Computed values

Crystal  Case  Method  HOMO energy [eV]  LUMO energy (may be a diffuse state) [eV]  Continuum solvation energy [kJ/mol]  Dipole moment (about the center of mass) [D]
[In(C6H5O)(H2O)5]²⁺(aq)  octahedral, singlet, ligand bound by 1 phenolic O; ligand, in any protonation state: phenolate  ωB97M-V/SMD//B3LYP-D4 with no outer waters  -8.506  -0.049  -968.4  17.13